Computed values

HSE run on wurtzite AlN (P63mc), O substituting for N next to Ti substituting for Al (O_N–Ti_Al), charge -1, spin 3/2, about C1 symmetry, nucleus: Al with 4 N at 1.85 to 1.90 Å, 5.23 Å from the atom with the most spin finished: ²⁷Al C_Q = 2.51 MHz, EFG asymmetry (V_xx − V_yy)/V_zz = 0.87, local spin population from Voronoi analysis = 0.015 electrons, net s-electron spin within the atom's projector augmented-wave sphere = 0.005 electrons, net p-electron spin within the atom's projector augmented-wave sphere = 0.005 electrons, d-orbital spin population in the atom's PAW sphere = 0.002 electrons